Simulation summary

Calculations on gaseous Sr(C5Me5)2 with PBE0-D3(BJ) yield a shortest Sr-C distance (centre to ligand) of 2.748 Å, a longest Sr-C distance (centre to ligand) of 2.753 Å, an intrinsic atomic orbital charge on the central Sr of 1.92 e and a Bader charge on the central Sr of 1.49 e.
With ωB97X-D3(BJ), we obtain for gaseous SrMe2⁺ (doublet, cation of: dimethylstrontium) a shortest Sr-C distance (center to ligand) of 2.407 Å, a longest Sr-C distance (center to ligand) of 2.855 Å and a C-Sr-C angle of 93 degrees.
With ωB97X-D3(BJ), we obtain for gaseous Sr(C5Me5)2⁻ (doublet, anion of: bis(pentamethylcyclopentadienyl)strontium) (remark: more diffuse functions might bind the anion more) a shortest Sr-C distance (center to ligand) of 2.790 Å, a longest Sr-C distance (center to ligand) of 2.812 Å and a C5Me5-Sr-C5Me5 angle of 138 degrees.